compound; symmetry; case; theory; remark; result
Ag2O; P42/nnm; N substituting for O, under -1.6% of biaxial strain in the (001) plane, 1 in 8; DFT-LDA; doubtful: it includes the strain energy of another functional's geometry; ΔE_sub 2.44 eV
tetragonal silver gallium disulfide(110) surface; -; 4.0 Å slab; DFT-LDA; -; surface energy 0.48 J/m2
Sn2SSe; -; sheet; DFT (PBE); -; "lattice parameter a 4.235 angstrom; avg. NN distance r_NN 2.643 angstrom; height difference Δz between the highest and lowest atoms 2.755 angstrom; average bond length from Se to its 5 closest atoms 2.936 angstrom"
cubic nickel diarsenide(001) surface; -; 5.8 Å slab; DFT (PBE); doubtful; electron work function 4.75 eV
TiSiC2; P3m1; neutral Si monovacancy (V_Si), 36-atom supercell, referenced to the pure elements; DFT (PBEsol); -; defect formation energy 5.08 eV
Na2LiS3; Amm2; -; DFT (PBE); -; harmonic mean of the directional hole effective masses 0.914 m0
karrooite (magnesium dititanate); Cmcm; (001) surface plane, 10.0 Å slab; DFT (PBEsol); -; ionization potential (IP) 6.12 eV
CsK3Se6; Cm; -; DFT (PBE); -; "crystal density 3.516 g/cc; avg. NN distance r_NN 2.819 angstrom; lattice parameter a 10.85 angstrom; cell length b 7.870 angstrom; c lattice constant 8.012 angstrom; β angle of the conventional unit cell 91.46 deg"